Simulation summary

DFT-r2SCAN gives Hg1 Pd6 Ti1 in P4/mmm, #123 an electric field gradient V_zz at Hg of 5.49 ×10²¹ V/m² and an electric field gradient asymmetry η at the mercury nucleus of 0.00. HSE06+SOC gives n-type conduction in ordered W₀.₇₅Mo₀.₂₅S₂ in P6̄m2, #187 a peak τ-scaled power factor σS²/τ at room temperature of 10 ×10¹⁰ W/(m K² s), a peak τ-scaled power factor σS²/τ at 600 K of 30 ×10¹⁰ W/(m K² s) and a peak τ-scaled power factor σS²/τ at 900 K of 53 ×10¹⁰ W/(m K² s). DFT-HSE06 gives niobium incorporated on the hafnium sublattice complexed with a native oxygen interstitial in monoclinic HfO₂ in P2₁/c, #14 a metastable E(0/1-) - E_VBM of 1.76 eV and a metastable E_CBM - E(0/1-) of 3.96 eV. r2SCAN+SOC predicts that Fe5 Hf4 V1 in P4/mmm, #123 has a magnetocrystalline anisotropy energy per unit volume of -0.47 MJ/m³ and a magnetic anisotropy energy (MAE) of -0.088 meV per magnetic atom. HSE06+SOC gives n-type conduction in ordered MgTe₀.₈Se₀.₂ in P3m1, #156 a Seebeck coefficient at 900 K and a carrier concentration of 1e+18 cm⁻³ of -437 μV K⁻¹, a Seebeck coefficient at 900 K and a carrier concentration of 1e+19 cm⁻³ of -239 μV K⁻¹ and a Seebeck coefficient at 900 K and a carrier concentration of 1e+20 cm⁻³ of -67 μV K⁻¹. r2SCAN+SOC predicts that Cu2 Ge4 Nb1 V1 in P4mm, #99 has an orbital moment of Nb for c-axis magnetisation of 0.000 μ_B and an orbital magnetic moment of niobium with spins along the a axis of 0.002 μ_B. G0W0@PBE predicts that O5 S2 Sm2 Ti2 in I4/mmm, #139 (structure relaxed at the r²SCAN level) (remark: 4f levels left out) has a calculated E_g (direct) of 2.37 eV. Measurements on it find a band gap of 2.13 eV. r2SCAN+rVV10 gives Au-197 Mossbauer data on Au1 Ba4 Te3 in Pmmm, #47 a QS(Au) of 1.30 mm/s, an electric field gradient V_zz at Au of 12.2 ×10²¹ V/m² and an electric field gradient asymmetry η at the gold nucleus of 0.08. r2SCAN with HSE06 band edges gives aluminum incorporated on the germanium sublattice in Ge1 O6 Si2 in C2/c, #15 (growth conditions giving the lowest defect formation energy) (remark: further charges may be stable) a defect formation energy ΔH_D,q (q = 0, E_F = E_V) of 1.53 eV and a defect formation energy ΔH_D,q (q = -1, E_F = E_V) of 4.00 eV. r2SCAN+rVV10 with HSE06 band edges predicts that gadolinium incorporated on the yttrium sublattice in Ba1 Te4 Y2 in Pnma, #62 (Wyckoff position 4c at (0.06, 0.25, 0.39), growth conditions giving the defect its lowest formation energy) has an E_form (E_F at midgap) of 0.00 eV. r2SCAN+SOC gives CrFe7 in I4/mmm an orbital moment of Cr for c-axis magnetisation of -0.018 μ_B. r2SCAN+rVV10 with HSE06 band edges predicts that the cubic MgRh₂O₄ (100)/kesterite-type Cu₂ZnGeTe₄ (001) heterointerface (remark: this method missed its lab check) has a hole barrier from MgRh₂O₄ into Cu₂ZnGeTe₄ of -1.28 eV and an electron barrier from Cu₂ZnGeTe₄ into MgRh₂O₄ of 1.51 eV.